SnAu, (110) film, about 15 Å thick / GGA-PBEsol / DOS within ~0.2 eV of E<sub>F</sub>: 0.444 states/eV per atom